| formula | symmetry | system | functional | remark | result |
|---|---|---|---|---|---|
| wurtzite AlN | P63mc | Sc on Al's site next to interstitial N, charge +1, spin 1, about Cs symmetry, nucleus: N with 1 N at 1.26 Å, 1 Al at 1.83 Å and 1 Sc at 2.14 Å, part of the defect and with the most spin | r2SCAN on HSE06 geometries | in a test radical the isotropic part was over 25% off the all-electron value | a_iso(¹⁴N) 23.8 MHz; axial part b of the ¹⁴N hyperfine interaction (A∥ = a_iso + 2b) -12.8 MHz |
| wurtzite GaN | - | Fe_{Ga}–Ca_{Ga} center, charge +1, spin 5/2, about Cs symmetry, nucleus: N with 3 Ga at 1.97 Å and 1 Ca at 2.31 Å, 5.3 Å from the atom with the most spin | PBEsol on HSE06 geometries | the ground state is unsure; not a gapped ground state in this method | a_iso(¹⁴N) 2.30 MHz; axial part b of the ¹⁴N hyperfine interaction (A∥ = a_iso + 2b) 3.58 MHz; quadrupolar coupling constant CQ for nitrogen-14 0.49 MHz; local spin population from Voronoi analysis 0.384 electrons |